Simulation summary

At the r²SCAN level, an O atom (bonded to 1 Ga and 3 Zn; 3.82 Å from the defect) at interstitial H (charge +1; as a hydroxyl; nearest metals Zn at 2.3 Å, Zn at 2.4 Å, Zn at 2.5 Å, Zn at 2.7 Å and Zn at 3.0 Å) in amorphous oxide of Ga and Zn in the atomic ratio 1:5 (remark: such values missed their lab check; a learned potential made the glass) shows a C_Q (e²qQ/h) of ¹⁷O of 3.39 MHz and an EFG asymmetry parameter η of 0.69.

At the r²SCAN level, an In atom (bonded to 5 O; to 6 O without the defect; 2.06 Å from the defect) at an O vacancy holding one H (charge -1; as H on metal; the missing O was bonded to 2 In and 2 Zn; nearest metals In at 1.7 Å, Zn at 1.8 Å, In at 2.1 Å, Zn at 2.3 Å and Ga at 3.4 Å) in InGaZnO4 in a low-density amorphous state at 5.24 g/cm³ (remark: not checked against measurements; a learned potential made the glass; it may ionize in a larger cell; metals trap two of the electrons, and in HSE06 such forms are almost never as stable as charge +1; without the cell's charged background, about 0.2 eV higher per unit of positive charge; with the core hole its sign may differ) shows an initial-state In 1s core-level shift (CLS) from the mean In binding energy in the defect-free film of -0.23 eV and an initial-state contribution to the In 1s binding energy shift, referenced to the same atom with no defect present of 0.34 eV.